{"formula": "NiSi", "sg": "#62", "case": "MnP-type, b < a < c, uniaxial strain perpendicular to (100), transverse lattice vectors fixed", "xc": "RPBE", "remark": "not well converged with the k-mesh, so an early peak may not be real", "σ_true (tension, ε = 18%) [GPa]": 24.5, "σ_true (tension, ε = 21%) [GPa]": 24.9, "σ_true (tension, ε = 24%) [GPa]": 24.4}
{"formula": "Cu", "sg": "Fm-3m", "case": "in uniaxial strain normal to (110), lateral lattice held", "xc": "DFT (r2SCAN)", "σ_true (tension, ε = 1.2%) [GPa]": 2.96, "σ_true (tension, ε = 3%) [GPa]": 6.74, "σ_true (tension, ε = 6%) [GPa]": 11.5, "σ_true (tension, ε = 9%) [GPa]": 15.0, "σ_true (tension, ε = 12%) [GPa]": 17.4}
{"formula": "TiN", "sg": "Fm-3m", "case": "under a constant hydrostatic pressure of 8 GPa, in tension along [111], other stresses relaxed, stress and strain counted from the hydrostatic state", "xc": "RPBE", "remark": "past the first instability in r2SCAN", "σ_true (tension, ε = 35%) [GPa]": 102.9, "σ_true (tension, ε = 37.5%) [GPa]": 105.5, "σ_true (tension, ε = 40%) [GPa]": 107.0, "σ_true (tension, ε = 42.5%) [GPa]": 107.5, "σ_true (tension, ε = 45%) [GPa]": 106.4, "σ_true (tension, ε = 47.5%) [GPa]": 104.1}
{"formula": "GaN", "sg": "P63mc", "case": "wurtzite structure, under a constant hydrostatic pressure of 4 GPa, in tension along [0001], other stresses relaxed, stress and strain counted from the hydrostatic state", "xc": "DFT (r2SCAN)", "σ_true (tension, ε = 15%) [GPa]": 39.5, "σ_true (tension, ε = 16.2%) [GPa]": 38.5, "σ_true (tension, ε = 17.5%) [GPa]": 37.0}
{"formula": "InP", "sg": "F-43m", "case": "under a constant hydrostatic tension of 2 GPa, in tension along [111], other stresses relaxed, stress and strain counted from the hydrostatic state", "xc": "RPBE", "σ_true (tension, ε = 12.5%) [GPa]": 6.96, "σ_true (tension, ε = 13.8%) [GPa]": 6.88, "σ_true (tension, ε = 15%) [GPa]": 6.61}
{"formula": "AlAs", "sg": "#216", "case": "under [111] uniaxial tensile stress", "xc": "DFT (r2SCAN)", "σ_true (tension, ε = 15%) [GPa]": 14.9, "σ_true (tension, ε = 17.5%) [GPa]": 15.1, "σ_true (tension, ε = 18.8%) [GPa]": 14.9, "σ_true (tension, ε = 20%) [GPa]": 14.5}
{"formula": "TiSi₂", "sg": "#70", "case": "C54-type, b < a < c setting, uniaxial deformation normal to the (001) plane, zero transverse strain", "xc": "DFT (PBEsol)", "remark": "past the first instability in r2SCAN", "σ_true (tension, ε = 12%) [GPa]": 28.5, "σ_true (tension, ε = 15%) [GPa]": 30.3, "σ_true (tension, ε = 18%) [GPa]": 31.5, "σ_true (tension, ε = 21%) [GPa]": 32.2, "σ_true (tension, ε = 24%) [GPa]": 32.2, "σ_true (tension, ε = 27%) [GPa]": 31.6}
{"formula": "AlN", "sg": "#186", "case": "B4 structure, uniaxial strain εzz with z ⊥ (10-10), εxx = εyy = 0", "xc": "RPBE", "σ_true (tension, ε = 17.2%) [GPa]": 39.7, "σ_true (tension, ε = 18%) [GPa]": 39.5, "σ_true (tension, ε = 19.5%) [GPa]": 38.5, "σ_true (tension, ε = 21%) [GPa]": 34.7}
{"formula": "Ta", "sg": "#229", "case": "relaxed [111] tensile loading at a fixed hydrostatic pressure of −2 GPa, stress and strain measured from equilibrium at that pressure", "xc": "DFT (r2SCAN)", "remark": "the structure may change to another form before the highest stress; past the first instability in r2SCAN", "σ_true (tension, ε = 20%) [GPa]": 20.8, "σ_true (tension, ε = 22.5%) [GPa]": 22.9, "σ_true (tension, ε = 25%) [GPa]": 24.6, "σ_true (tension, ε = 27.5%) [GPa]": 26.2, "σ_true (tension, ε = 30%) [GPa]": 27.5, "σ_true (tension, ε = 32.5%) [GPa]": 28.4}
{"formula": "WSi2", "sg": "I4/mmm", "case": "C11b structure, under a constant hydrostatic tension of 2 GPa, in tension along [100], other stresses relaxed, stress and strain counted from the hydrostatic state", "xc": "DFT (PBEsol)", "remark": "past the first instability in r2SCAN", "σ_true (tension, ε = 14.2%) [GPa]": 35.2, "σ_true (tension, ε = 15%) [GPa]": 34.9, "σ_true (tension, ε = 15.6%) [GPa]": 34.5, "σ_true (tension, ε = 16.2%) [GPa]": 33.4, "σ_true (tension, ε = 17.5%) [GPa]": 30.9}
{"formula": "RuAl", "sg": "#221", "case": "under uniaxial strain perpendicular to (111), in-plane lattice parameters fixed", "xc": "DFT (r2SCAN)", "remark": "run without spin, though a magnetic state lies lower at the highest stress", "σ_true (tension, ε = 1.2%) [GPa]": 4.56, "σ_true (tension, ε = 3%) [GPa]": 10.5, "σ_true (tension, ε = 6%) [GPa]": 18.4, "σ_true (tension, ε = 9%) [GPa]": 24.1, "σ_true (tension, ε = 12%) [GPa]": 28.2, "σ_true (tension, ε = 15%) [GPa]": 30.9}
{"formula": "Al₂O₃", "sg": "#167", "case": "corundum structure, uniaxial tension along [10-10], all other stress components relaxed", "xc": "DFT (PBEsol)", "σ_true (tension, ε = 12.1%) [GPa]": 28.2, "σ_true (tension, ε = 12.5%) [GPa]": 28.0, "σ_true (tension, ε = 13.1%) [GPa]": 27.4, "σ_true (tension, ε = 13.8%) [GPa]": 27.1, "σ_true (tension, ε = 15%) [GPa]": 25.8}
{"formula": "TaN", "sg": "#187", "case": "WC-type phase, preloaded to 2 GPa in hydrostatic tension, then stretched along [0001], other stresses kept at their preload values, stress and strain measured from the preloaded state", "xc": "DFT (PBEsol)", "remark": "past the first instability in r2SCAN", "σ_true (tension, ε = 17.5%) [GPa]": 92.2, "σ_true (tension, ε = 20%) [GPa]": 99.3, "σ_true (tension, ε = 22.5%) [GPa]": 105.3, "σ_true (tension, ε = 25%) [GPa]": 109.8, "σ_true (tension, ε = 27.5%) [GPa]": 113.2, "σ_true (tension, ε = 30%) [GPa]": 115.1}
{"formula": "RuSi", "sg": "#221", "case": "under [100] uniaxial tensile stress", "xc": "DFT (PBEsol)", "σ_true (tension, ε = 1%) [GPa]": 4.52, "σ_true (tension, ε = 2.5%) [GPa]": 10.8, "σ_true (tension, ε = 5%) [GPa]": 20.1, "σ_true (tension, ε = 7.5%) [GPa]": 26.1}
{"formula": "MoSi2", "sg": "I4/mmm", "case": "C11b structure, in tension along [001], other stresses relaxed", "xc": "DFT (r2SCAN)", "remark": "past the first instability in r2SCAN", "σ_true (tension, ε = 10%) [GPa]": 32.0, "σ_true (tension, ε = 12.5%) [GPa]": 35.1, "σ_true (tension, ε = 15%) [GPa]": 37.2, "σ_true (tension, ε = 17.5%) [GPa]": 38.0, "σ_true (tension, ε = 20%) [GPa]": 37.8, "σ_true (tension, ε = 22.5%) [GPa]": 36.3}
{"formula": "GaAs", "sg": "#216", "case": "under [210] uniaxial tensile stress", "xc": "DFT (r2SCAN)", "σ_true (tension, ε = 30%) [GPa]": 14.3}
{"formula": "Si", "sg": "#227", "case": "ordered alloy with germanium at a site fraction x = 1/32 on the silicon sublattice, charge-neutral Si₃₁Ge cell with I-43m symmetry, under [111] uniaxial tensile stress, remaining stresses zero", "xc": "RPBE", "σ_true (tension, ε = 15%) [GPa]": 17.7, "σ_true (tension, ε = 17.5%) [GPa]": 18.1, "σ_true (tension, ε = 20%) [GPa]": 18.0, "σ_true (tension, ε = 22.5%) [GPa]": 16.9}
{"formula": "NiAl", "sg": "#221", "case": "under [110] uniaxial tensile stress", "xc": "DFT (r2SCAN)", "remark": "past the first instability in r2SCAN", "σ_true (tension, ε = 25%) [GPa]": 27.8, "σ_true (tension, ε = 27.5%) [GPa]": 27.2}
{"formula": "Si₃N₄", "sg": "#176", "case": "β-Si₃N₄-type phase, tensile loading in the [2-1-10] direction, all other stresses zero", "xc": "DFT (r2SCAN)", "σ_true (tension, ε = 15%) [GPa]": 48.8, "σ_true (tension, ε = 17.5%) [GPa]": 54.5, "σ_true (tension, ε = 20%) [GPa]": 58.7, "σ_true (tension, ε = 21.6%) [GPa]": 59.9, "σ_true (tension, ε = 22.5%) [GPa]": 59.3, "σ_true (tension, ε = 23.1%) [GPa]": 23.8}
{"formula": "Ru", "sg": "#194", "case": "uniaxial tension along [2-1-10] superimposed on a constant hydrostatic pressure of 8 GPa, other stress components relaxed, stress and strain relative to the hydrostatic state", "xc": "DFT (PBEsol)", "σ_true (tension, ε = 13.8%) [GPa]": 34.4, "σ_true (tension, ε = 15%) [GPa]": 32.5}
{"formula": "Pt", "sg": "Fm-3m", "case": "in tension along [110], other stresses relaxed", "xc": "DFT (PBEsol)", "remark": "sensitive to the electronic smearing", "σ_true (tension, ε = 1%) [GPa]": 1.49, "σ_true (tension, ε = 2.5%) [GPa]": 2.68, "σ_true (tension, ε = 3.1%) [GPa]": 2.86, "σ_true (tension, ε = 3.8%) [GPa]": 2.89, "σ_true (tension, ε = 4.4%) [GPa]": 2.82, "σ_true (tension, ε = 5%) [GPa]": 2.69}
{"formula": "SrTiO₃", "sg": "#221", "case": "cubic perovskite structure, in tension along [110], other stresses relaxed", "xc": "DFT (r2SCAN)", "remark": "in r2SCAN the structure is unstable, or nearly so, even before it's strained; run without spin, though a magnetic state lies lower at the highest stress", "σ_true (tension, ε = 15%) [GPa]": 34.8, "σ_true (tension, ε = 17.5%) [GPa]": 38.8, "σ_true (tension, ε = 20%) [GPa]": 42.4, "σ_true (tension, ε = 22.5%) [GPa]": 45.6, "σ_true (tension, ε = 25%) [GPa]": 48.4, "σ_true (tension, ε = 27.5%) [GPa]": 50.8}
{"formula": "Ge", "sg": "#227", "case": "uniaxial tension along [100] superimposed on a constant hydrostatic pressure of 8 GPa, other stress components relaxed, stress and strain relative to the hydrostatic state", "xc": "RPBE", "remark": "past the first instability in r2SCAN", "σ_true (tension, ε = 22.5%) [GPa]": 17.2, "σ_true (tension, ε = 23.8%) [GPa]": 16.9, "σ_true (tension, ε = 25%) [GPa]": 16.4}
{"formula": "Mo", "sg": "#229", "case": "relaxed [111] tensile loading at a fixed hydrostatic pressure of −2 GPa, stress and strain measured from equilibrium at that pressure", "xc": "DFT (PBEsol)", "remark": "past the first instability in r2SCAN", "σ_true (tension, ε = 22.5%) [GPa]": 31.1, "σ_true (tension, ε = 25%) [GPa]": 30.6, "σ_true (tension, ε = 27.5%) [GPa]": 29.8}
{"formula": "SiO₂", "sg": "#152", "case": "α-quartz structure, uniaxial tension along [10-11], all other stress components relaxed", "xc": "RPBE", "remark": "the indices depend on the axes' setting, which may be turned 180° about c from the usual one", "σ_true (tension, ε = 12.5%) [GPa]": 19.7, "σ_true (tension, ε = 15%) [GPa]": 24.5, "σ_true (tension, ε = 17.5%) [GPa]": 29.2, "σ_true (tension, ε = 20%) [GPa]": 33.6, "σ_true (tension, ε = 22.5%) [GPa]": 37.4, "σ_true (tension, ε = 25%) [GPa]": 40.4}
{"formula": "PtAl₂", "sg": "#225", "case": "CaF2 prototype, tensile axis ∥ [100], all other σij = 0", "xc": "DFT (PBEsol)", "remark": "past the first instability in r2SCAN", "σ_true (tension, ε = 25%) [GPa]": 20.6, "σ_true (tension, ε = 27.5%) [GPa]": 22.9, "σ_true (tension, ε = 30%) [GPa]": 25.2, "σ_true (tension, ε = 32.5%) [GPa]": 27.7, "σ_true (tension, ε = 35%) [GPa]": 30.1, "σ_true (tension, ε = 37.5%) [GPa]": 32.1}
{"formula": "ZnO", "sg": "P63mc", "case": "wurtzite structure, in tension along [0001], other stresses relaxed", "xc": "DFT (PBEsol)", "σ_true (tension, ε = 15%) [GPa]": 26.0, "σ_true (tension, ε = 16.5%) [GPa]": 27.2, "σ_true (tension, ε = 17.5%) [GPa]": 26.9, "σ_true (tension, ε = 18.1%) [GPa]": 25.9, "σ_true (tension, ε = 18.8%) [GPa]": 6.10, "σ_true (tension, ε = 20%) [GPa]": 4.86}
{"formula": "Al", "sg": "#225", "case": "under [100] uniaxial tensile stress", "xc": "RPBE", "σ_true (tension, ε = 1%) [GPa]": 0.67, "σ_true (tension, ε = 2.5%) [GPa]": 1.66, "σ_true (tension, ε = 5%) [GPa]": 3.18, "σ_true (tension, ε = 7.5%) [GPa]": 4.56, "σ_true (tension, ε = 10%) [GPa]": 5.84, "σ_true (tension, ε = 12.5%) [GPa]": 6.98}
{"formula": "Au", "sg": "#225", "case": "under [110] uniaxial tensile stress", "xc": "RPBE", "remark": "so low a stress is rough, and there may be a later peak", "σ_true (tension, ε = 6.2%) [GPa]": 0.87, "σ_true (tension, ε = 7.5%) [GPa]": 0.83, "σ_true (tension, ε = 10%) [GPa]": 0.64}
{"formula": "Pd", "sg": "Fm-3m", "case": "in tension along [110], other stresses relaxed", "xc": "DFT (r2SCAN)", "remark": "a lower, probably false magnetic state was set aside; run without spin, though a magnetic state lies lower at the highest stress", "σ_true (tension, ε = 12.5%) [GPa]": 3.17}
{"formula": "CoSi₂", "sg": "#225", "case": "fluorite-type structure, in uniaxial strain normal to (100), lateral lattice held", "xc": "DFT (PBEsol)", "remark": "past the first instability in r2SCAN", "σ_true (tension, ε = 45%) [GPa]": 37.4, "σ_true (tension, ε = 48%) [GPa]": 37.5, "σ_true (tension, ε = 51%) [GPa]": 37.4, "σ_true (tension, ε = 54%) [GPa]": 37.1, "σ_true (tension, ε = 57%) [GPa]": 36.7}
{"formula": "C", "sg": "#227", "case": "under uniaxial strain perpendicular to (111), in-plane lattice parameters fixed", "xc": "DFT (r2SCAN)", "σ_true (tension, ε = 1.2%) [GPa]": 14.2, "σ_true (tension, ε = 3%) [GPa]": 33.4, "σ_true (tension, ε = 6%) [GPa]": 59.2, "σ_true (tension, ε = 9%) [GPa]": 77.2, "σ_true (tension, ε = 12%) [GPa]": 86.4, "σ_true (tension, ε = 12.8%) [GPa]": 86.5}